First-principles data

formula  symmetry  system  measured  theory  result
GaIn3Sb4  Amm2  -  -  r2SCAN meta-GGA  bulk elastic modulus 45 GPa
ordered Ge₀.₂₅Si₀.₇₅O₂  #5  -1% uniaxial strain parallel to [010]  -  RPBE  electron effective mass m* 0.66 m_0
CoNiAl2  P4/mmm  -3.6% biaxial strain in the (110) plane, other dimensions held  -  LAK  net spin moment 0.3 μB/atom
fcc Ni  -  -  bulk modulus = 180 GPa (fcc)  r2SCAN meta-GGA  bulk elastic modulus 215 GPa